DFT results

Cd5TeS4 (space group R3m) by r2SCAN+rVV10 → D_calc 5.08 g/cm^3, formation energy ΔE_cp relative to the most competing phases 33 meV/atom, cohesive energy (E_coh) 2.84 eV atom⁻¹
Ba2MgTeO6 (space group Fm-3m) by DFT-r2SCAN → D_calc 6.44 g/cm^3, formation energy ΔE_cp relative to the most competing phases -77 meV/atom, cohesive energy (E_coh) 5.03 eV atom⁻¹